Computed values

| formula | system | method | remark | Au 4f7/2 core-level binding energy (CLBE, Fermi-level reference, aligned to one measured peak) [eV] | Au 4f7/2 core-level shift with respect to the substrate line [eV] |
|---|---|---|---|---|---|
| pristine Au(111) | surface Au atom (bonded to 9 Au, and to Ti of the adsorbate; level with the adsorbate-free surface's top heavy atom; one of 3 alike) beside the adsorbed product of the step TiCl4 → TiCl3* + Cl*, adsorbate coverage of 0.86 per nm² | RPBE ΔSCF on r2SCAN+rVV10 geometries | its lab check passed, but had no case like this; the real surface's full reconstruction is left out; the product may have lower forms | 83.79 | -0.15 |